rev-vdW-DF2 in Quantum ESPRESSO on VASP's geometries predicts that an antiparallel bilayer of HfS2 on H-MoTe2 midway between AbA BaC and AbA CbA stacking (sites lettered from the bottom, anions in capitals, strained to a common lattice) (remark: not checked against measurements; rough, as the gap is nearly or fully closed; sensitive to the choice of valence shells) has a relative stacking energy (AbA BaC set to zero) of 7.78 meV per unit cell.